With DD-PBE0 on HSE06 geometries, we obtain for Al incorporated on the In sublattice (Al_In) in c-In2O3 (charge +1, spin 1/2, on the In site with 6 O at a mean 2.19 Å, about C2 symmetry, nucleus: In with 5 O at 2.11 to 2.19 Å, 2.53 Å from the atom with the most spin, mean of 2 alike) a NQCC of ¹¹⁵In of -134 MHz and a net spin within the atom's Voronoi cell of 0.000 electrons.
Calculations on Li on Zn's site next to interstitial H in InGaZnO4 (P2/m) (Ga and Zn ordered in rows, charge +1, spin 1/2, about C1 symmetry, nucleus: In with 6 O at 2.14 to 2.29 Å and 1 H at 2.41 Å, 4.75 Å from the atom with the most spin) with r2SCAN on HSE06 geometries yield a NQCC of ¹¹⁵In of 189 MHz and a net spin within the atom's Voronoi cell of 0.000 electrons.